Within r2SCAN+rVV10, 2H-tungsten(IV) telluride is found to have a net magnetization of 0.00 Bohr magnetons per atom.
Within r2SCAN meta-GGA, SmO2H (No. 166) (remark: 4f moments left out) is found to have a net magnetization of 0.00 Bohr magnetons per atom.
Ga2S3 (digallium trisulfide) (No. 166) was studied in r2SCAN+rVV10, where its net magnetization equals 0.00 Bohr magnetons per atom.
Within r2SCAN+rVV10, Cu2SnTe3 (No. 44) is found to have a net magnetization of 0.00 Bohr magnetons per atom.
Within r2SCAN meta-GGA, BaZn2O3 (Cmc21) is found to have a net magnetization of 0.00 Bohr magnetons per atom.
Within r2SCAN meta-GGA, ZrCuSi (No. 129) is found to have a net magnetization of 0.00 Bohr magnetons per atom.
Ta3N5 (Cmcm) was studied in r2SCAN meta-GGA, where its net magnetization equals 0.00 Bohr magnetons per atom.
Within DFT (PBEsol), Sr2In5Al (No. 123) is found to have a net magnetization of 0.00 Bohr magnetons per atom.
Within r2SCAN+rVV10, CuHgSeI (No. 33) is found to have a net magnetization of 0.00 Bohr magnetons per atom.
YThRh6H2 (No. 225) was studied in r2SCAN meta-GGA, where its net magnetization equals 0.00 Bohr magnetons per atom.
Within r2SCAN meta-GGA, Cd2(AsO4)F (No. 15) is found to have a net magnetization of 0.00 Bohr magnetons per atom.
BeTiO3 (beryllium titanate) (No. 167) was studied in r2SCAN meta-GGA, where its net magnetization equals 0.00 Bohr magnetons per atom.